DFT results

formula; system; theory; remark; result
non-crystalline Ga-Zn oxide of metal composition Ga:Zn = 2:1; O atom (bonded to 2 Ga and 1 Zn at 1.87 to 1.90 Å), sample 2, generated by quenching, no defect introduced; LAK on r2SCAN geometries; "such values missed their lab check; a learned potential made the glass"; C_Q(¹⁷O) 4.65 MHz
pristine (-111) facet of m-ZrO2; "C atom (in C3H9Si; bonded to 3 H and Si; one of 3 alike) of reacted SiHMe3 (split into C3H9Si (on O) and H (on Zr)), adsorbed at a surface density of 0.75 × 10¹⁴ per cm²"; r2SCAN on r2SCAN+rVV10 geometries; other products may be lower; "ground-state Bader charge of C -0.79 e; Bader charge of C with the core hole (hole charge included) -1.41 e; ΔN_Bader of the adsorbate (core-hole state minus ground state, overestimates charge transfer) 0.12; max–min spread in initial-state C 1s chemical shifts among like atoms 0.31 eV"
reduced-density amorphous InGaZnO4 (ρ = 5.24 g cm⁻³); "O atom (bonded to 1 In, 1 Ga and 1 Zn; to 2 In, 1 Ga and 1 Zn without the defect; 2.65 Å from the defect) at interstitial H (charge +1; as a hydroxyl; nearest metals Zn at 2.5 Å, Zn at 2.6 Å, Zn at 2.6 Å, In at 2.7 Å and In at 3.2 Å)"; r²SCAN; "such values missed their lab check; a learned potential made the glass; includes a lasting rearrangement of the glass"; "C_Q(¹⁷O) 4.79 MHz; electric-field-gradient (EFG) asymmetry η 0.38"
ZnO (zinc oxide); boron at the zinc position, N_defect = 1e20 cm^-3, charge state +1, free-carrier scattering omitted; PBEsol (partly with r2SCAN force constants) + T-matrix and Boltzmann transport; "the same calculation in r2SCAN missed its lab check on dopants that give free carriers; the defect's scattering is probably a little low"; "average defect scattering rate of 1.5 THz phonons from the force-constant difference alone 2.2 ns⁻¹; average defect scattering rate of 2 THz phonons from the force-constant difference alone 5.9 ns⁻¹; average defect scattering rate of 3 THz phonons from the force-constant difference alone 39 ns⁻¹; average defect scattering rate of 4 THz phonons from the force-constant difference alone 59 ns⁻¹"
AlN (aluminum nitride); tin at the aluminum position, defect charge of -1; r²SCAN; -; "separation between the tin atom and each of its 3 nearest nitrogen atoms 2.16 Å; Sn–N stretching force constant for the 3 nearest N neighbors 8.6 eV/Å²; separation between tin and its 4th closest neighboring nitrogen atom 2.68 Å; bond-stretching force constant k between Sn and its 4th closest N atom 1.1 eV/Å²"
pristine Cu(111) compared with an amorphous Si3N4 surface carrying 4.3 NH2 and 4.3 NH groups per nm²; "initial uptake of tetrakis(tert-butoxo)hafnium after the inhibitor 3-hexyne (100 Pa; a full layer wherever it stays), p_precursor = 10 Pa"; transition-state theory on rev-vdW-DF2//r2SCAN+rVV10 (no better than guessing on published processes); "this method missed its lab check on sticking probabilities; first steps on ideal surfaces, not a film's selectivity; one patch of a glass that a learned potential made; the slab has a lower form; this approach missed its lab check on selectivity; uptake on Cu(111) is rough"; "log10[uptake rate on Cu(111) / uptake rate on Si3N4] at 150 °C -2.0; log10[uptake rate on Cu(111) / uptake rate on Si3N4] at 250 °C -20.5"
a-Ta2O5 (4.7 OH/nm²); "MoO2Cl2 adsorbed on a full inhibitor layer of aniline (bound by aniline + OH* → C6H6N* + H2O; 3.9 per nm²), less one molecule per cell,, simulation cell cross-section 1.27 nm²"; transition-state theory on HSE06-D3(BJ)//r2SCAN+rVV10; "not checked against measurements; one patch of a glass that a learned potential made; the slab has a lower form; with estimated vibrations"; "Ea(molecular desorption, 400 °C) in the Arrhenius rate law 0.74 eV; log10 k_des (k_des in s⁻¹) for desorption of the intact molecule at 250 °C 10.5; log10 k_des (k_des in s⁻¹) for desorption of the intact molecule at 400 °C 12.2; log10 k_des (k_des in s⁻¹) for desorption of the intact molecule at 550 °C 13.2"
pair of neutral Na and W atoms in vacuum; lowest-energy state found, zero impact parameter, as a function of c.m. collision energy; scalar-relativistic Hartree-Fock; not checked against measurements; "classical turning point at 300 eV 0.742 Å; classical turning point at 1000 eV 0.527 Å; classical turning point at 3000 eV 0.3622 Å"
the reaction Al(N(CH3)2)3* → Al(N(CH3)2)2* + N(CH3)2* on Al-terminated RuAl(100); -; harmonic transition-state theory on rev-vdW-DF2; this method missed its lab check on barriers; "decadic logarithm of the forward rate coefficient in s⁻¹ at 200 °C 5.1; decadic logarithm of the forward rate coefficient in s⁻¹ at 300 °C 6.5; decadic logarithm of the forward rate coefficient in s⁻¹ at 400 °C 7.5; log10(k_rev/s⁻¹) at 300 °C, per site at unit coverages 9.0; log10 of the probability of reaction per surface impingement from the gas at 300 °C 0.0"
monoclinic (P21/c) HfO2 with Sn on 3.12% of the cation sites and uncompensated vacancies on 1.56% of the O sites; stress-free, one quasi-random Hf31SnO63 cell; GGA-PBEsol; not checked against measurements; "mean static k value at fixed strain 19.0; average ion-clamped dielectric constant ε∞ 5.09; smallest principal value of εr^S (static) 15.7; intermediate principal value of the clamped static dielectric tensor 19.8; maximum principal static dielectric constant, strain-clamped 21.5"
one adsorbed Cl atom on an Ru(0001) substrate; -; transition-state theory on PBEsol with r2SCAN+rVV10's prefactor; the same calculation in r2SCAN+rVV10 missed its lab check on barriers; "adatom hop rate per path along the easy diffusion direction at 25 °C 2.2e+08 s⁻¹; adatom hop rate per path along the easy diffusion direction at 100 °C 1.5e+09 s⁻¹; adatom hop rate per path along the easy diffusion direction at 250 °C 1.4e+10 s⁻¹; adatom hop rate per path along the easy diffusion direction at 400 °C 4.9e+10 s⁻¹"
gaseous CHFI; name: fluoroiodomethyl radical; binary-encounter-Bethe (BEB) theory on Hartree-Fock orbitals with an ωB97M-V threshold; not checked against measurements; "total EI cross section (10 eV) 0.150 Å²; total EI cross section (12 eV) 0.711 Å²; total EI cross section (15 eV) 1.86 Å²; total EI cross section (20 eV) 3.51 Å²; total EI cross section (30 eV) 5.78 Å²; total EI cross section (50 eV) 7.53 Å²"